First-principles data

RPBE//rev-vdW-DF2 gives the reaction Ru(EtCp)2* → Ru(cyclo[C(CHCH3)CHCHCHCH])(EtCp)* + H* on Ru(0001) precovered with 7.5 NH per nm² (slab area 1.59 × 10⁻¹⁴ cm² per cell) (remark: the reactant is unbound in this method, so this means little) an activation energy from the adsorbed reactant of 1.99 eV.